With DFT (PBEsol), we obtain for ZrTi3Si4 in Cm (+2% uniaxial strain along [100]) a density of electronic states g(E) within roughly 0.2 eV on either side of the Fermi level of 0.373 states/eV per atom, a strain energy of 2.997 meV atom⁻¹ and a uniaxial stress (tension positive) of 3.146 GPa.
Calculations on Sc2GaN3 in Pmmm, #47 (in the Sc2InN3 lattice) with HSE06 hybrid DFT yield a calculated E_gap of 1.64 eV.